Calculated properties

the aqueous-phase scission of the Si-O linkage by H2F3⁻ in the Si(CH3)(OH)2-OSiH3 cluster representing an organosilicate low-κ dielectric (3 further explicit waters, etchant at 1 mol/L, associative path) was studied in LC-ωPBE-D3(BJ)/SMD//B3LYP-D4 (remark: this method missed its lab check; the change with temperature is unreliable), where its base-10 logarithm of the per-bond Eyring rate in s⁻¹ at 80 °C and an etchant concentration of 1 mol L⁻¹ equals 2.3.
Within DLPNO-CCSD(T)/CBS//B3LYP-D4 plus ωB97M-V/SMD solvation, Si–C bond hydrolysis of the low-k SiCOH model cluster SiF3-CH3 in liquid water (4 further explicit waters, in pure water, associative path) (remark: this method missed its lab check; the change with temperature is unreliable) is found to have a log₁₀(k_TST/s⁻¹) per bond (pure H₂O, 80 °C) of -13.2 and a log₁₀(k_TST/s⁻¹) per bond (pure H₂O, 160 °C) of -10.1.
H3O⁺-assisted hydrolytic Ge–F bond scission in aqueous [GeF4–F]⁻ (3 further explicit waters, etchant at 1 mol/L, associative path) was studied in ωB97M-V/C-PCM//B3LYP-D4 (remark: this method missed its lab check; the change with temperature is unreliable), where its base-10 logarithm of the per-bond Eyring rate in s⁻¹ at 80 °C and an etchant concentration of 1 mol L⁻¹ equals 2.6 and its base-10 logarithm of the per-bond Eyring rate in s⁻¹ at 160 °C and an etchant concentration of 1 mol L⁻¹ equals 2.6.
the aqueous cleavage of the Si-Si bond of SiH2(OH)-SiH3 (a cluster model of silicon) by water (3 further explicit waters, in pure water, direct path with no adduct) was studied in LC-ωPBE-D3(BJ)/SMD//B3LYP-D4 (remark: this method missed its lab check; the change with temperature is unreliable), where its log₁₀(k_TST/s⁻¹) per bond (pure H₂O, 80 °C) equals -5.7 and its log₁₀(k_TST/s⁻¹) per bond (pure H₂O, 160 °C) equals -3.7.
Within r2SCAN-D4/SMD//B3LYP-D4, aqueous-phase scission of the yttrium–oxygen bond in YF2(H2O)-OY(OH)2(H2O) (a molecular model for Y2O3) by HCl (3 further explicit waters, etchant at 1 mol/L, its parts already together, a path on which the metal first binds the new group) (remark: this method missed its lab check; the change with temperature is unreliable; rough, as its top isn't a saddle; the metal has fewer neighbors than in many solids, so may react far more easily than its film; the metal may hold too few waters; ωB97M-V's barriers on metals are below measured ones; forms with a further bridge, which can be much lower, were left out) is found to have a log10 of the Eyring rate constant per bond (s⁻¹) at 80 °C and 1 M preassociated etchant of 7.0.
Within ωB97M-V/C-PCM//B3LYP-D4, the aqueous Ga(OH)2(H2O)-OGa(OH)2(H2O) + F⁻ reaction (Ga–O cleavage, Ga2O3 cluster model) (3 further explicit waters, etchant at 1 mol/L, a path on which the metal first binds the new group) (remark: this method missed its lab check; the change with temperature is unreliable; the metal has fewer neighbors than in many solids, so may react far more easily than its film; the metal may hold too few waters; ωB97M-V's barriers on metals are below measured ones; forms with a further bridge, which can be much lower, were left out) is found to have a base-10 logarithm of the per-bond Eyring rate in s⁻¹ at 80 °C and an etchant concentration of 1 mol L⁻¹ of 9.1.
Within r2SCAN-D4/SMD//B3LYP-D4, the aqueous cleavage of the Si-O bond of Si(CH3)(OCH3)(CH2OC(O)(C(CH3)(=CH2)))-OCH3 by acid hydrolysis with H3O⁺ (3 further explicit waters, etchant at 1 mol/L, associative path) (remark: this method missed its lab check; the change with temperature is unreliable; probably too high, as the hydronium must stay beside the bond) is found to have a base-10 logarithm of the per-bond Eyring rate in s⁻¹ at 80 °C and an etchant concentration of 1 mol L⁻¹ of 1.8 and a base-10 logarithm of the per-bond Eyring rate in s⁻¹ at 160 °C and an etchant concentration of 1 mol L⁻¹ of 2.0.
Within DLPNO-CCSD(T)/CBS//B3LYP-D4 plus ωB97M-V/SMD solvation, the breaking of the Si-N bond of the SiN_x model cluster Si(NH2)2F-NH2 by the HF/H3O⁺ pair in water (3 further explicit waters, etchant at 1 mol/L, its parts already together, associative path) (remark: this method missed its lab check; the change with temperature is unreliable; a lower path may exist; ωB97M-V's Si-N barriers are far below those from measured etch rates) is found to have a log10 of the Eyring rate constant per bond (s⁻¹) at 80 °C and 1 M preassociated etchant of 5.4.
Within r2SCAN-D4/SMD//B3LYP-D4, hydrolysis of the Al–O bond in the Al2O3 cluster model Al(OH)F(H2O)-OAl(OH)2(H2O) by H2O in aqueous solution (3 further explicit waters, in pure water, hydrolysis) (remark: this method missed its lab check; the change with temperature is unreliable; the metal has fewer neighbors than in many solids, so may react far more easily than its film; the metal may hold too few waters; ωB97M-V's barriers on metals are below measured ones; forms with a further bridge, which can be much lower, were left out) is found to have a log₁₀(k_TST/s⁻¹) per bond (pure H₂O, 80 °C) of 7.6 and a log₁₀(k_TST/s⁻¹) per bond (pure H₂O, 160 °C) of 8.5.
Within ωB97M-V/C-PCM//B3LYP-D4, the aqueous cleavage of the Si-O bond of Si(OH)3-OSn(OH)3 (a cluster model of a silicate of Sn) by water (helped by H3PO4) (3 further explicit waters, etchant at 1 mol/L, associative path) (remark: this method missed its lab check; the change with temperature is unreliable; the metal has fewer neighbors than in many solids, so may react far more easily than its film; the metal may hold too few waters; forms with a further bridge, which can be much lower, were left out) is found to have a base-10 logarithm of the per-bond Eyring rate in s⁻¹ at 80 °C and an etchant concentration of 1 mol L⁻¹ of 2.6 and a base-10 logarithm of the per-bond Eyring rate in s⁻¹ at 160 °C and an etchant concentration of 1 mol L⁻¹ of 4.4.
Within PBE0-D3(BJ)/SMD//B3LYP-D4, the aqueous oxidation of the Si-Si bond of SiH(GeH3)2-SiH3 (a cluster model of SiGe) by HO2⁻ (3 further explicit waters, etchant at 1 mol/L, multistep oxidation) (remark: this method missed its lab check; the change with temperature is unreliable) is found to have a base-10 logarithm of the per-bond Eyring rate in s⁻¹ at 80 °C and an etchant concentration of 1 mol L⁻¹ of 4.0.
Within PBE0-D3(BJ)/SMD//B3LYP-D4, aqueous-phase scission of the silicon–oxygen bond in Si(OH)2F-OSi(OH)3 (a molecular model for SiO2) by H2SO4 (3 further explicit waters, etchant at 1 mol/L, its parts already together, associative path) (remark: this method missed its lab check; the change with temperature is unreliable) is found to have a log10 of the Eyring rate constant per bond (s⁻¹) at 80 °C and 1 M preassociated etchant of 0.5 and a log10 of the Eyring rate constant per bond (s⁻¹) at 160 °C and 1 M preassociated etchant of 0.7.
aqueous Si-N bond rupture in the Si(OSiH3)(NH2)2-NHSiH3 cluster model of Si oxynitride with H3PO4 as the etching species (3 further explicit waters, etchant at 1 mol/L, associative path) was studied in r2SCAN-D4/SMD//B3LYP-D4 (remark: this method missed its lab check; the change with temperature is unreliable; probably overstates the barrier, as another protonated group would leave first; ωB97M-V's Si-N barriers are far below those from measured etch rates), where its base-10 logarithm of the per-bond Eyring rate in s⁻¹ at 80 °C and an etchant concentration of 1 mol L⁻¹ equals 7.4 and its base-10 logarithm of the per-bond Eyring rate in s⁻¹ at 160 °C and an etchant concentration of 1 mol L⁻¹ equals 8.1.
aqueous Zr-O scission with the HF/H3O⁺ pair as the etchant (ZrF3-OZr(OH)3 cluster for ZrO2) (3 further explicit waters, etchant at 1 mol/L, its parts already together, a path on which the metal first binds the new group) was studied in r2SCAN-D4/SMD//B3LYP-D4 (remark: this method missed its lab check; the change with temperature is unreliable; the metal has fewer neighbors than in many solids, so may react far more easily than its film; the metal may hold too few waters; ωB97M-V's barriers on metals are below measured ones; forms with a further bridge, which can be much lower, were left out), where its log10 of the Eyring rate constant per bond (s⁻¹) at 80 °C and 1 M preassociated etchant equals 4.8.
Within DLPNO-CCSD(T)/CBS//B3LYP-D4 plus ωB97M-V/SMD solvation, aqueous Si-N acid hydrolysis of Si(OH)2F-NHSiH3 (SiN cluster model) with H3O⁺ (3 further explicit waters, etchant at 1 mol/L, associative path) (remark: this method missed its lab check; the change with temperature is unreliable; ωB97M-V's Si-N barriers are far below those from measured etch rates) is found to have a base-10 logarithm of the per-bond Eyring rate in s⁻¹ at 80 °C and an etchant concentration of 1 mol L⁻¹ of 3.9 and a base-10 logarithm of the per-bond Eyring rate in s⁻¹ at 160 °C and an etchant concentration of 1 mol L⁻¹ of 3.7.
Within PBE0-D3(BJ)/SMD//B3LYP-D4, aqueous-phase scission of the germanium–oxygen bond in GeCl3-OGeH3 (a molecular model for GeO2) by H3PO4 (3 further explicit waters, etchant at 1 mol/L, associative path) (remark: this method missed its lab check; the change with temperature is unreliable) is found to have a base-10 logarithm of the per-bond Eyring rate in s⁻¹ at 80 °C and an etchant concentration of 1 mol L⁻¹ of 2.5 and a base-10 logarithm of the per-bond Eyring rate in s⁻¹ at 160 °C and an etchant concentration of 1 mol L⁻¹ of 2.3.
Within LC-ωPBE-D3(BJ)/SMD//B3LYP-D4, Si(OH)3-SiH3 + H2O (F⁻-assisted aqueous Si–Si cleavage, Si cluster model) (3 further explicit waters, etchant at 1 mol/L, associative path) (remark: this method missed its lab check; the change with temperature is unreliable) is found to have a base-10 logarithm of the per-bond Eyring rate in s⁻¹ at 80 °C and an etchant concentration of 1 mol L⁻¹ of -2.0.
Within ωB97M-V/C-PCM//B3LYP-D4, aqueous-phase oxidation by H2O2 of the Si-H bond in silicon modeled as a Si(SiH3)(OH)2-H cluster (3 further explicit waters, etchant at 1 mol/L, multistep oxidation) (remark: this method missed its lab check; the change with temperature is unreliable) is found to have a base-10 logarithm of the per-bond Eyring rate in s⁻¹ at 80 °C and an etchant concentration of 1 mol L⁻¹ of -7.3.
Within LC-ωPBE-D3(BJ)/SMD//B3LYP-D4, the GaCl2(H2O)-AsH2 + H2O2 reaction in water (Ga–As bond oxidation, cluster model of GaAs) (3 further explicit waters, etchant at 1 mol/L, multistep oxidation) (remark: this method missed its lab check; the change with temperature is unreliable; B3LYP-D4 and ωB97M-V disagree, so the saddle may be misplaced; the metal has fewer neighbors than in many solids, so may react far more easily than its film; the metal may hold too few waters; ωB97M-V's barriers on metals are below measured ones) is found to have a base-10 logarithm of the per-bond Eyring rate in s⁻¹ at 80 °C and an etchant concentration of 1 mol L⁻¹ of -6.5.
the aqueous cleavage of the Ge-O bond of Ge(OH)3-OGe(OH)3 (a cluster model of GeO2) by acetic acid (3 further explicit waters, etchant at 1 mol/L, associative path) was studied in ωB97M-V/C-PCM//B3LYP-D4 (remark: this method missed its lab check; the change with temperature is unreliable), where its base-10 logarithm of the per-bond Eyring rate in s⁻¹ at 80 °C and an etchant concentration of 1 mol L⁻¹ equals 2.1.
the aqueous cleavage of the Si-Si bond of Si(SiH3)F2-SiH3 (a cluster model of silicon) by HCl (3 further explicit waters, etchant at 1 mol/L, its parts already together, associative path) was studied in DLPNO-CCSD(T)/CBS//B3LYP-D4 plus ωB97M-V/SMD solvation (remark: this method missed its lab check; the change with temperature is unreliable), where its log10 of the Eyring rate constant per bond (s⁻¹) at 80 °C and 1 M preassociated etchant equals -6.9.
Within LC-ωPBE-D3(BJ)/SMD//B3LYP-D4, the wet-etch step in which aqueous HF2⁻ cleaves the SiC or SiCO model cluster SiF3-CH2SiH3 at the Si-C bond (3 further explicit waters, etchant at 1 mol/L, associative path) (remark: this method missed its lab check; the change with temperature is unreliable) is found to have a base-10 logarithm of the per-bond Eyring rate in s⁻¹ at 80 °C and an etchant concentration of 1 mol L⁻¹ of -5.2.
Within PBE0-D3(BJ)/SMD//B3LYP-D4, the aqueous-phase scission of the Si-O linkage by OH⁻ in the Si(CH3)2(OH)-OSiH3 cluster representing an organosilicate low-κ dielectric (3 further explicit waters, etchant at 1 mol/L, associative path) (remark: this method missed its lab check; the change with temperature is unreliable) is found to have a base-10 logarithm of the per-bond Eyring rate in s⁻¹ at 80 °C and an etchant concentration of 1 mol L⁻¹ of 1.7.
Within r2SCAN-D4/SMD//B3LYP-D4, the wet-etch step in which H3PO4 in water breaks the Si-C bond of the SiC or SiCO model cluster Si(OH)3-CH2SiH3 (3 further explicit waters, etchant at 1 mol/L, dissociative path) (remark: this method missed its lab check; the change with temperature is unreliable) is found to have a base-10 logarithm of the per-bond Eyring rate in s⁻¹ at 80 °C and an etchant concentration of 1 mol L⁻¹ of -7.7 and a base-10 logarithm of the per-bond Eyring rate in s⁻¹ at 160 °C and an etchant concentration of 1 mol L⁻¹ of -5.8.